First-principles data

moissanite-6H (SiC), (0001) in-plane biaxial strain of +2.4% by DD-PBE0 -> theoretical Eg (direct) 4.049 eV; vs lab value: unstrained SiC (3C, F-43m): smallest direct gap = 5.8 eV (X5v-X1c critical point transition, assigned with band calculation, reflectivity)
CH2ClF in P2_1, under 2 GPa pressure by DD-PBE0 -> theoretical Eg (direct) 10.53 eV
CaZn2TeO6 in R3 by DD-r²SCANH -> theoretical Eg (direct) 5.190 eV
Zn5MgS6 in C2/m by WC -> theoretical Eg (direct) 0.434 eV
Na2SnZrSe4 in P2/m by HSE06 -> theoretical Eg (direct) 0.423 eV
Sn2ZrS3Se3 in P3m1, under 2 GPa pressure by evGW0@r²SCAN -> theoretical Eg (direct) 1.789 eV
ordered Mg0.5Cd0.25Zn0.25Se in P-4m2, (110) in-plane biaxial strain of +2% by HSE06 -> theoretical Eg (direct) 2.532 eV
RbTlPdF3Br in Pm, +2% (001) biaxial strain, out-of-plane dimension fixed by DD-r²SCANH -> theoretical Eg (direct) 4.664 eV
KLi2F3 in Immm, (010) in-plane biaxial strain of +0.8% by GW (G0W0 from HSE06) -> theoretical Eg (direct) 11.81 eV
MgZn2PBr3 in Pm by HSE06 -> theoretical Eg (direct) 2.812 eV
ordered Rb2.5Na0.5CO3F in Pm by r²SCAN -> theoretical Eg (direct) 3.869 eV
galena (PbS) in Fm-3m by mBEEF -> theoretical Eg (direct) 0.814 eV; vs lab value: smallest direct gap = 0.41 eV (rocksalt, 300 K)